Calculated properties

Crystal; Symmetry; System; Method; Remark; Result; measured
cubic BaZrO3; -; zirconium-site indium, 1-in-8 replacement; PBE; -; "calculated widest gap near the Fermi level 3.327 eV; calculated gap between filled and empty levels 0.000 eV"; undoped BaZrO3 (cubic perovskite, Pm-3m): band gap = 5.3 eV
CaAg; Cmcm; -; r2SCAN; -; "density of states within about 0.2 eV of the Fermi level 0.563 states/eV per atom; mean Fermi velocity 5.856 10⁵ m/s"; -
WMoO6; Pm; -; r2SCAN+rVV10; doubtful; mean electron mass 0.77 m_e; -
WTiSi2; P-6m2; silicon-site gallium, 12.5% Ga doping; vdW-DF-cx; -; density of states within about 0.4 eV of the Fermi level 0.561 states/eV per atom; -
MgAg2; C2/m; (110) surface, 8.9 Å film; EAM (force field); -; surface energy 0.8 J/m2; -
TiTa2NbO8; C2/m; -; SevenNet-0 (machine-learned potential); -; energy of formation -2.7 eV/atom; -
Ga3AlAs3Sb; Pmm2; -; GFN1-xTB (tight binding); -; "shear modulus (Hill average) 26.74 GPa; Young's modulus (Hill average) 69.63 GPa"; -
MgAl2S2Se2; I4_1md; neutral aluminum self-interstitial, supercell size: 28 atoms; PBEsol; -; largest shift of a host atom 1.731 Å; -
CaAs2O6; P-31m; arsenic-site germanium, 1-in-6 replacement; revTPSS; -; "net spin moment of the cell 1 μB; largest spin moment on one atom 0.089 μB"; -
Ga2TeSe; -; neutral gallium monovacancy (next to 1 Ga and 3 Se) in a sheet, 36-atom cell, chemical potentials of the pure elements; PBE; doubtful: it includes the strain energy of another functional's geometry; defect formation energy 1.9 eV; -
AgCrS2 (11-20); R3m; d_slab = 6.9 Å; vdW-DF-cx; -; largest spin moment on one atom 3.080 μB; -
ferroelectric LiTaO3; -; neutral oxygen monovacancy, supercell size: 40 atoms; r2SCAN; -; "mean outward shift of the defect site's first shell of neighbours 0.024 Å; largest shift of a host atom 0.112 Å"; -
Ir2Al9; P21/c; (001) surface, 13.1 Å film; LDA; -; work function 4.6 eV; -
β-CoAl; -; -; PBEsol; -; volume 11 Å³/atom; -
MgHgO2; P3m1; (11-20) surface, 8.4 Å film; PBEsol; -; ionization energy 6.0 eV; -
Nb6PbSi; Pm-3; -; LDA; doubtful: the average over energy may be far from the value at the Fermi level itself, and can even change the other way; density of states within about 0.4 eV of the Fermi level 0.974 states/eV per atom; -
AlBN2 (11-20); P3m1; d_slab = 5.7 Å; HSE06; -; calculated smallest direct gap 3.522 eV; -
Ba2OS; R-3m; -; HSEsol; -; calculated band gap 3.0 eV; -
InAl2P3; Cm; indium-site hafnium (site 2 of 2), 1-in-6 replacement; PBEsol; -; "lattice constant a 14.66 Å; lattice constant b 3.956 Å; lattice constant c 9.420 Å; mean distance from the doped site to its 4 nearest neighbours 2.503 Å; change in volume per atom -0.019 %"; -
B1 MgO (110); -; d_slab = 17.9 Å; PBE+D3; -; electron affinity 2.4 eV; MgO (Fm-3m): electron affinity = 1.2 eV
NiAs-type ZrTe; P6_3/mmc; -; MACE-MPA-0 (machine-learned potential); -; energy of formation -0.9 eV/atom; -
HfZrO4; C2/m; -; LDA; doubtful: it includes the strain energy of another functional's geometry; energy of formation -3.9 eV/atom; -
Sb4SeTe5; P-1; neutral Te vacancy (site 2 of 3), 30-atom cell, from the pure elements; PBE+D3(BJ); -; defect formation energy 1.5 eV; -
tetragonal scheelite BiVO4 (001); -; d_slab = 5.8 Å; PBE; doubtful: it includes the strain energy of another functional's geometry; surface energy 0.3 J/m2; -
InAs; -; thin (110)-oriented layer, thickness of about 9 Å, with substitution of the outermost As by P; PBEsol; -; ionization energy 5.1 eV; -
Li4CaMgSi2 (11-20); R3m; d_slab = 4.5 Å; PBEsol; -; calculated smallest direct gap 0.280 eV; -
Cd5S2SeTe2 (11-20); R3m; d_slab = 6.5 Å; PBEsol; -; ionization energy 5.5 eV; -
ScInSe3; P3m1; -; PBE+D3(BJ); -; "elastic constant C13 19.19 GPa; elastic constant C33 51.64 GPa; elastic constant C44 11.52 GPa"; -
Li2Se; Immm; lithium-site zinc, 6.25% Zn-doped, under +0.5% (110) epitaxial strain; PBE; -; "lattice constant a 4.299 Å; lattice constant b 4.267 Å; lattice constant c 6.035 Å; mean distance from the doped site to its 4 nearest neighbours 2.653 Å; change in volume per atom 0.987 %"; -
SnGe2SeTe2; Cm; neutral Te-on-Ge antisite (site 2 of 2), 24-atom cell, from the pure elements; r2SCAN; -; defect formation energy 1.3 eV; -
BiSc3Se2S4; -; ultrathin sheet; revTPSS; doubtful; electron affinity 5.0 eV; -
L10 CoNi (110); -; d_slab = 8.6 Å; PBEsol; -; "density of states within about 0.2 eV of the Fermi level 1.295 states/eV per atom; spin polarisation near the Fermi level -80.02 %; largest spin moment on one atom 1.945 μB"; -